Calculated properties

formula	space group	theory	K0 [GPa]	measured
Y2ScInN4	R3m, rhombohedral	DFT-PBEsol	182	-
AlAs	-	DFT-PBE	67	bulk modulus 77 GPa (zincblende)
TiCuAl	P3m1, trigonal	DFT-PBE	106	-
NiCuAl3	P3m1, trigonal	DFT-PBEsol	129	-
PtPdNi2Si2	P3m1, trigonal	MACE-MPA-0 (machine-learned potential)	139	-
cubic inverse perovskite Ca3SiO	-	MACE-MPA-0 (machine-learned potential)	56	-
K2Mg2SbAs	Imma, orthorhombic	SevenNet-l3i5 (machine-learned potential)	23	-
AlInPSb	Cm, monoclinic	PET-MAD-S 1.6 (machine-learned potential)	57	-
Hf5Co4Ni	P4/mmm, tetragonal	PET-OMat-S (machine-learned potential)	144	-
hexagonal close-packed Mg	-	PET-OMAD-S (machine-learned potential)	35	bulk modulus 35.6 GPa (isothermal)
Y2InGaO6	R3, rhombohedral	DFT-PBEsol	162	-
TiSiC2	R3m, rhombohedral	PET-MAD-S 1.6+D3(BJ) (machine-learned potential)	188	-
La2ScAlO6	Cm, monoclinic	SevenNet-l3i5 (machine-learned potential)	113	-
PdNiSi	P3m1, trigonal	SevenNet-0 (machine-learned potential)	134	-
In4AlP3As2	R3m, rhombohedral	PET-OMat-S (machine-learned potential)	57	-
In2AlGaO6	R3, rhombohedral	DFT-PBEsol	195	-
KCoMnAs2	I-4m2	PET-OMat-S (machine-learned potential)	37	-
Sc4Au4Sn3Ge	P-43m, cubic	PET-OMat-S (machine-learned potential)	90	-
SnSiO4	C2221, orthorhombic	SevenNet-0+D3(BJ) (machine-learned potential)	14	-
Co3Al4	Cm, monoclinic	EAM (force field)	92	-
In2Al2Se5S	C2, monoclinic	PET-MAD-S 1.6 (machine-learned potential)	76	-
Mg3CdO4	Pm-3m, cubic	DFT-PBEsol	153	-
In2TeSe	R3m, rhombohedral	MACE-MPA-0+D3(BJ) (machine-learned potential)	21	-
MgZnO2	P3m1	vdW-DF2	114	-
Fe3Co	Immm, orthorhombic	EAM (force field)	181	-
Co2RuNi2Si10	Imm2, orthorhombic	GFN1-xTB (tight binding)	126	-
Ga3Al2PSb2As2	Cm, monoclinic	PET-OMat-S (machine-learned potential)	57	-
Y2Sc3In3N8	Cmm2, orthorhombic	PET-OMAD-S (machine-learned potential)	177	-
CuAu-type InGaP2	-	MACE-MPA-0 (machine-learned potential)	74	-
Sb4Se3S3	P2/m, monoclinic	PET-OMat-S+D3(BJ) (machine-learned potential)	36	-
CaPbTe2	R-3m	DFT-PBEsol	42	-
cubic perovskite CaSnO3	Pm-3m, cubic	rigid-ion Morse (force field)	159	CaSnO3 (GdFeO3-type perovskite, Pnma): bulk modulus 163 GPa (isothermal, from high-pressure compression)